In3GaP4 (Cm), (010) surface, 10.2 Å film by r²SCAN+rVV10 -> ionization potential 5.45 eV
Sn2SeS3, sheet by RPBE+D3 -> ionization potential 6.46 eV
Sn2GeSeTe2 (0 1 0) (P2_1/m, monoclinic), 4.3 Å thick film by DFT (PBE) -> ionization potential 4.66 eV
wolframite indium tantalate (0 0 1) (P2/c, monoclinic), 5.2 Å thick film by HSE06@PBE -> ionization potential 8.14 eV